Q: What does r2SCAN give for an alpha-quartz silicon(IV) oxide(0001) slab [P3_221] (12.7 Å thick film)?
A: The electron affinity (EA) is 4.19 eV.
In experiments on SiO2 (phase not stated), the electron affinity is 0.9 eV.